DFT results

rMS-RPBEl run on tetragonal AuGa2La3 (110) surface (space group P4/mmm), 10.6 Å film (remark: doubtful: it includes the strain energy of another functional's geometry) finished: surface energy = 0.73 J/m2
optB86b-vdW+SOC run on tetragonal Ir4Ni5 (space group I4/mmm) finished: calculated band gap = 0.00 eV
GGA-PBEsol run on VPd5Au2 (space group I4/mmm), (100) surface, 5.9 Å film finished: net moment = 0.12 μB/atom
GGA-PBEsol run on monoclinic NbO12Ti5 (space group C2/m), neutral O vacancy defect (Vac_O) (site 1 of 5), 36-atom cell, from the pure elements finished: defect formation energy = 5.12 eV
optB88-vdW run on Ba5Ga2Al3Sn (space group P-6m2), Cd substituting for Ga, 12.5% Cd (remark: doubtful) finished: density of states within about 0.4 eV of the Fermi level = 0.433 states/eV per atom
GGA-PBEsol run on Cd5STe4 (space group R3m) finished: volume = 32.2 Å³/atom
r2SCAN+SOC run on tetragonal Al4PdSi (110) surface (space group I4_1/amd), 4.2 Å film finished: work function = 4.51 eV
LDA run on orthorhombic AlIn3N6Sc2 (space group Pmm2), O substituting for N (O_N) (site 4 of 6), 1 in 12 (remark: doubtful: it includes the strain energy of another functional's geometry) finished: substitution energy = -2.17 eV
HSE06 run on orthorhombic Cu2S4SiZn, Sb substituting for Si (Sb_Si), 1 in 4 finished: substitution energy = 2.86 eV
HSE06 run on trigonal As2GeHf6 (space group P31m), Ti substituting for Hf (Ti_Hf) (12-fold site), 1 in 18 (remark: doubtful: it includes the strain energy of another functional's geometry) finished: substitution energy = -0.25 eV
HSEsol run on tetragonal As2GaIn (110) surface (space group I-42d), 8.3 Å film finished: electron affinity = 3.73 eV
PET-OMAD-S (machine-learned potential) run on rhombohedral Mg3Rh4Ti (space group R-3m) finished: elastic constant C44 = 65.44 GPa, Poisson's ratio (Hill average) = 0.286, longitudinal speed of sound in a polycrystal = 5.526 km/s, transverse speed of sound in a polycrystal = 3.024 km/s, elastic Debye temperature = 412.3 K
r2SCAN+SOC run on Sc2SbBi (space group Pbcm), Se substituting for Bi, 1 in 8 finished: density of states within about 0.4 eV of the Fermi level = 0.308 states/eV per atom
LDA run on hexagonal NaO2Tl (space group P6_3/mmc), Hg substituting for Na (Hg_Na), 1 in 8 (remark: doubtful: it includes the strain energy of another functional's geometry) finished: substitution energy = 2.59 eV
HSE06 run on orthorhombic PtSiY (space group Pnma), Zr substituting for Y (Zr_Y), 1 in 8 finished: substitution energy = 0.40 eV
HSE06 run on K2NaZnF6 (space group Fm-3m), (110) surface, 11.7 Å film finished: work function = 8.50 eV
HSE06 run on rhombohedral Al4NiPt2 (10-10) surface (space group R-3m), 3.6 Å film (remark: doubtful: it includes the strain energy of another functional's geometry) finished: surface energy = 1.80 J/m2
HSE06 run on cubic TeV3 (space group Pm-3n) finished: density of states within about 0.4 eV of the Fermi level = 0.432 states/eV per atom
SevenNet-0+D3(BJ) (machine-learned potential) run on 2H-WS2 (space group P63/mmc), Li substituting for W, 1 in 8 finished: substitution energy = 2.08 eV
HSE12 run on HfAuIn (space group I4/mmm), (110) surface, 4.8 Å film finished: work function = 4.23 eV
GGA-PBEsol run on Ca2CdAsBi (space group Cmc21), (100) surface, 6.7 Å film finished: ionization energy = 3.96 eV
HSE06 run on monoclinic BeMgSe2 (space group Cm) finished: volume = 21.3 Å³/atom
EV93 run on NiSbYb half-Heusler, Al substituting for Ni (Al_Ni), 1 in 8 (remark: 4f moments left out) finished: density of states within about 0.4 eV of the Fermi level = 0.751 states/eV per atom, net spin moment of the cell = 0.001 μB, largest spin moment on one atom = 0.000 μB
GGA-PBEsol run on benitoite-type BaO9Si4, Ru substituting for Si (Ru_Si) (4-fold site), 1 in 8 finished: substitution energy = 7.39 eV
GGA-PBEsol run on Cr2V3W3, (010) film, about 8 Å thick ({110} on the underlying tetragonal axes) finished: work function = 4.84 eV
TASK run on Hf3PtS8 (space group P2/m), sheet, 1 layer finished: mean electron mass = 0.66 m_e
HISS+SOC run on tetragonal PtTe (space group P4_2/mmc) (remark: doubtful) finished: calculated smallest direct gap = 1.765 eV
HSE06 run on A-site-ordered perovskite Al4Mn3O12Y (remark: not the ground state) finished: net moment = 0.60 μB/atom
LDA run on orthorhombic CsKTe3 (space group Cmc2_1) finished: mean electron mass = 0.59 m_e
rVV10 run on hexagonal NbSe2 (space group P6_3/mmc), As substituting for Nb (As_Nb) (site 1 of 2), 1 in 12 finished: substitution energy = 3.01 eV
r2SCAN+SOC run on orthorhombic Al2Mo3W3 (space group Pmm2) finished: energy of formation = -0.16 eV/atom
GGA-PBEsol run on hexagonal BP2Ru3Sc3 (10-10) surface (space group P-62m), 22.6 Å film finished: surface energy = 2.28 J/m2